Q: What does r2SCAN give for Pt2PdSi in Cmcm?
A: The bulk elastic modulus is 219 GPa.

Task: estimate the r2SCAN result for Na2Ag2CdCl6 in C2/m.
Answer: m*_DOS (electrons) 0.40 m_0, 300 K effective density of conduction-band states NC 6.4e+18 cm⁻³, energy difference between the first and second conduction bands 2.18 eV, effective hole mass 3.1 m_0, hole DOS effective mass 5.7 m_0 and hole effective density of states (Nv) at 300 K 3.4e+20 cm⁻³

Task: estimate the r²SCAN+U result for LiFeSe4O10 in Pnc2.
Answer: Fe 3d orbital occupancy per atom 5.6, centroid of the occupied Fe 3d PDOS (E_VBM = 0) -6.31 eV, Se 4p orbital occupancy per atom 2.1, centroid of the occupied Se 4p PDOS (E_VBM = 0) -5.15 eV, O 2p orbital occupancy per atom 4.8 and centroid of the occupied O 2p PDOS (E_VBM = 0) -3.06 eV

Q: What does r²SCAN+rVV10 give for C6H11N3O3 in P21?
A: The C11 is 32.5 GPa, the C12 is 10.8 GPa, the C13 is 12.6 GPa, the C22 is 27.4 GPa, the C23 is 9.6 GPa and the C33 is 30.6 GPa.